First-principles data

crystal  system  theory  nuclear quadrupole coupling constant (NQCC) of gallium-69 [MHz]  net spin within the atom's Voronoi cell [electrons]
GaN (gallium mononitride)  (Nᵢ + Fe_Ga) complex, charge -1, spin 3/2, about Cs symmetry, nucleus: Ga with 4 N at 1.86 to 1.94 Å, 3.35 Å from the atom with the most spin, mean of 2 alike  PBEsol on HSE06 geometries  -13.5  0.007